First-principles data

According to PBEsol, tetragonal InGaAsSb (P4/mmm, #123) (at 0.5 GPa) has a cell volume per atom of 23.0 Å^3/atom.
According to rVV10, trigonal W$_2$VSe$_4$Te$_2$ (P3m1, #156) (-1% biaxial strain in the (0001) plane) has a cell volume per atom of 23.1 Å^3/atom.
At the PET-OMAD-S (machine-learned potential) level, monoclinic Ir$_3$AgCu$_4$ (Cm, #8) (-0.5% biaxial strain in the (001) plane) shows a cell volume per atom of 13.2 Å^3/atom.
At the r2SCAN+rVV10 level, trigonal VSn$_2$PtSe$_8$ (P3m1, #156) (-1.6% uniaxial strain along [0001]) shows a cell volume per atom of 23.3 Å^3/atom.